compound  symmetry  case  theory  remark  result
hydroxylated m-ZrO2(-111) surface with 4.5 nm⁻² of bridging OH  -  reaction O-H* + Si2Cl6 → O-Si(SiCl3)Cl2* + HCl (first ligand exchange; SiCl3 = trichlorosilyl), 1.33 nm² supercell  r²SCAN+rVV10  the saddle covers only part of the step; so low a frequency is only rough  saddle-point imaginary-mode frequency (lower bound) 138 cm^-1
Langmuir–Hinshelwood step cyclo[C(CHCH3)CHCHCHCH](a) + O(a) → cyclo[C(CHCH2)CHCHCHCH](a) + OH(a) over Rh(100)  -  -  rev-vdW-DF2  this method missed its lab check; a lower path, on which other bonds change too, may exist  ΔE‡ from the separately adsorbed reactants 0.98 eV
AlN  #186  V replacing Al at a screw-type threading dislocation with a c-type Burgers vector, b = [0001], u = [0001], lowest-energy core of those found, linear defect density 1/(10.0 Å)  r²SCAN  not checked against measurements  +2/+1 charge-state transition energy at the dislocation core, referenced to the bulk valence band edge 1.61 eV; +1/0 charge-state transition energy at the dislocation core, referenced to the bulk valence band edge 2.18 eV; 0/-1 charge-state transition energy at the dislocation core, referenced to the bulk valence band edge 2.49 eV; -1/-2 charge-state transition energy at the dislocation core, referenced to the bulk valence band edge 3.22 eV; charge transition level ε(+2/+1) in the bulk, relative to the VBM 1.16 eV; charge transition level ε(+1/0) in the bulk, relative to the VBM 2.00 eV
Pd substituting for Ni in amorphous Ni50Ta50  -  unweighted average over sites  RPBE on r²SCAN geometries  the same calculation in r2SCAN missed its lab check; a learned potential made the glass; only 2 sites gave a value; sites were chosen for an easy hop of the host's atom  excess activation energy of vacancy-mediated hopping over Ni's own (hop barrier difference less vacancy binding) -0.18 eV
amorphous Ga-Zn-O with Ga:Zn = 1:1  -  Zn atom (bonded to 4 O; 3.57 Å from the defect) at an O vacancy with one H 2.2 Å away (charge -1; as H on metal; the missing O was bonded to 2 Ga and 2 Zn; the metals nearest to the vacant site are Ga at 1.4 Å, Ga at 1.6 Å, Zn at 2.1 Å, Zn at 2.6 Å and Zn at 2.7 Å)  LAK on r²SCAN geometries  such values missed their lab check; a learned potential made the glass; metals trap two of the electrons  QCC C_Q for Zn-67 -13.1 MHz
Zr(NMe2)4 adsorbed on α-cristobalite SiO2(101) with 4.9 F per nm²  -  undissociated, 0.61 molecules/nm²  r²SCAN+rVV10  at best metastable, as a reacted form is lower in r2SCAN+rVV10  deformation energy of the surface 3.40 eV; adsorbate deformation energy 1.07 eV; ΔE_int of the deformed adsorbate and slab -5.40 eV; nonlocal vdW term of the adsorption energy -0.71 eV
RuF5* dissociation to RuF4* + F* on the (100) face of Al-terminated RuAl carrying 4.7 C2H5 per nm²  -  surface cell area 1.07 nm²  RPBE//rev-vdW-DF2  the layer rearranges into a higher form than its reference, and a lower one may exist; it may split as it lands  transition-state energy relative to the adsorbed reactant 0.78 eV
bare Ru(0001) surface  -  C atom (bonded to O and 2 C, and to Ru of the surface; C-O 1.30 Å, C-C 1.46 to 1.49 Å, C-surface Ru 2.48 Å) of intact adsorbed Ru(acac)3, at a coverage of 0.63/nm²  r²SCAN ΔSCF on r²SCAN+rVV10 geometries  not checked against measurements; partly dissociated, with a bond stretched by over 18%  work-function-corrected C 1s binding energy shift vs. C with 4 bonded H neighbours in CH4 vapour (Φ of the adsorbate-free surface added) 0.19 eV; carbon 1s chemical shift (initial-state part, relative to carbon bonded to 4 H in CH4 vapour, after adding the work function of the surface without adsorbates) 4.60 eV; final-state (FS) term of the C 1s CLS (ref. C bound to 4 H in CH4 gas, adsorbate-free surface WF added) -4.41 eV